DFT results

DFT-PBEsol gives TaPdNi2 (space group P4/mmm, tetragonal) (in the unit cell of TaFeNi2) a mean distance to the nearest neighbour of 2.516 Å and a mean distance from the Pd site to its 12 nearest neighbours of 2.560 Å. DFT-r2SCAN gives Ir7Ge3Si (space group P-6m2, hexagonal) (in the unit cell of Pt7Ge3Si) a mean distance to the nearest neighbour of 2.510 Å and a mean distance from the Ir site to its first shell of neighbours of 2.853 Å.